DFT results

low-density amorphous InGaZnO4 (5.24 g/cm³), O atom (bonded to 2 In and 1 Ga; 3.81 Å from the defect) at an O vacancy holding one H (charge +1; as H on metal; the missing O was bonded to 1 In, 1 Ga and 1 Zn; nearest metals In at 2.1 Å, Zn at 2.4 Å, Ga at 3.3 Å, In at 3.5 Å and Zn at 3.7 Å)
functional: r²SCAN
remark: such values missed their lab check; a learned potential made the glass; includes a lasting rearrangement of the glass
oxygen-17 quadrupolar coupling C_Q: 4.45 MHz
asymmetry parameter η of the electric field gradient tensor: 0.87